Computed values

Q: What does harmonic transition-state theory on r2SCAN+rVV10//rev-vdW-DF2 give for the reaction H2* → 2 H* on Si-terminated hexagonal MoSi2(10-11) (remark: the same calculation in rev-vdW-DF2 missed its lab check on barriers)?
A: The lg(k$_{fwd}$/s⁻¹) at 200 °C is 3.7, the lg(k$_{fwd}$/s⁻¹) at 300 °C is 4.7, the lg(k$_{fwd}$/s⁻¹) at 400 °C is 5.3, the log₁₀(k_−1/s⁻¹), reverse step, per site with θ = 1 for each reacting adsorbate, T = 300 °C is -1.1 and the log10 of the reaction probability per gas-surface collision at 300 °C is -6.7.

Q: What does harmonic transition-state theory on optB88-vdW//rev-vdW-DF2 give for the reaction Ti(Cp)* → Ti* + (Cp)* on Si/Ti-terminated C54-TiSi2(131) (axes a < b < c) (remark: the same calculation in rev-vdW-DF2 missed its lab check on barriers; a much lower path may exist)?
A: The lg(k$_{fwd}$/s⁻¹) at 200 °C is -4.4, the lg(k$_{fwd}$/s⁻¹) at 300 °C is -1.3, the lg(k$_{fwd}$/s⁻¹) at 400 °C is 0.9 and the log₁₀(k_−1/s⁻¹), reverse step, per site with θ = 1 for each reacting adsorbate, T = 300 °C is 5.1.

Q: What does harmonic transition-state theory on rev-vdW-DF2 give for the surface reaction BH$_3$* + Cl* ⟶ BH$_2$* + HCl* on the Mo(321) slab (remark: this method missed its lab check on barriers; the barrier may be too low, as DFT didn't follow the whole path)?
A: The log10 of the forward rate coefficient in s⁻¹ per surface site at 200 °C, for unit coverages of the reactants is -16.4, the log10 of the forward rate coefficient in s⁻¹ per surface site at 300 °C, for unit coverages of the reactants is -10.9, the log10 of the forward rate coefficient in s⁻¹ per surface site at 400 °C, for unit coverages of the reactants is -7.0 and the log₁₀(k_−1/s⁻¹), reverse step, per site with θ = 1 for each reacting adsorbate, T = 300 °C is 6.8.

Q: What does harmonic transition-state theory on r2SCAN+rVV10//rev-vdW-DF2 give for the reaction RuCp2* → Ru(Cp)* + (Cp)* on Ru(0001) precovered with 10.1 H per nm² (in-plane cell area 1.59 nm²) (remark: the same calculation in rev-vdW-DF2 missed its lab check on clean surfaces' barriers; the search may have missed a lower arrangement of the layer; DFT didn't follow the whole path; may be too fast, as any rise to the separated fragments isn't counted)?
A: The lg(k$_{fwd}$/s⁻¹) at 200 °C is -1.6, the lg(k$_{fwd}$/s⁻¹) at 300 °C is 0.8, the lg(k$_{fwd}$/s⁻¹) at 400 °C is 2.5 and the log10 of the reactive uptake coefficient at 300 °C, excluding site blocking by the layer is -5.1.

Task: estimate the harmonic transition-state theory on RPBE//rev-vdW-DF2 result for the surface reaction Rh(CH$_2$CHCH$_2$)(CO)$_2$* + H* ⟶ Rh(CO)$_2$* + CH$_3$CHCH$_2$* on the Rh(111) slab (remark: DFT didn't follow the whole path).
Answer: log10 of the forward rate coefficient in s⁻¹ per surface site at 200 °C, for unit coverages of the reactants -2.9, log10 of the forward rate coefficient in s⁻¹ per surface site at 300 °C, for unit coverages of the reactants -0.2, log10 of the forward rate coefficient in s⁻¹ per surface site at 400 °C, for unit coverages of the reactants 1.7 and log₁₀(k_−1/s⁻¹), reverse step, per site with θ = 1 for each reacting adsorbate, T = 300 °C 4.1

Q: What does harmonic transition-state theory on r2SCAN+rVV10//rev-vdW-DF2 give for the reaction Ir(C2H4)2(Cp)* → Ir(C2H4)2* + (Cp)* on Ir(111) (remark: the same calculation in rev-vdW-DF2 missed its lab check on barriers; the path may rise further; only an estimate, as no saddle converged)?
A: The lg(k$_{fwd}$/s⁻¹) at 200 °C is 7.7, the lg(k$_{fwd}$/s⁻¹) at 300 °C is 8.8, the lg(k$_{fwd}$/s⁻¹) at 400 °C is 9.5, the log₁₀(k_−1/s⁻¹), reverse step, per site with θ = 1 for each reacting adsorbate, T = 300 °C is -18.5 and the log10 of the reaction probability per gas-surface collision at 300 °C is 0.0.

Task: estimate the harmonic transition-state theory on RPBE//rev-vdW-DF2 result for H abstraction from N$_2$H$_4$* by Me-amd* yielding NH$_2$NH* and HMe-amd* on the (111) surface of nickel (HMe-amd: N,N'-dimethylacetamidine, Me-amd: N,N'-dimethylacetamidinate).
Answer: log10 of the forward rate coefficient in s⁻¹ per surface site at 200 °C, for unit coverages of the reactants 1.8, log10 of the forward rate coefficient in s⁻¹ per surface site at 300 °C, for unit coverages of the reactants 3.4, log10 of the forward rate coefficient in s⁻¹ per surface site at 400 °C, for unit coverages of the reactants 4.6 and log₁₀(k_−1/s⁻¹), reverse step, per site with θ = 1 for each reacting adsorbate, T = 300 °C 6.1

Task: estimate the harmonic transition-state theory on rev-vdW-DF2 result for the bond scission of adsorbed CH$_3$C(C)CH$_2$ that gives CH$_3$CC* and CH$_2$* on the Al-terminated (110) surface of Al$_3$Ta (remark: this method missed its lab check on barriers).
Answer: lg(k$_{fwd}$/s⁻¹) at 200 °C 1.0, lg(k$_{fwd}$/s⁻¹) at 300 °C 3.3, lg(k$_{fwd}$/s⁻¹) at 400 °C 4.8 and log₁₀(k_−1/s⁻¹), reverse step, per site with θ = 1 for each reacting adsorbate, T = 300 °C 6.2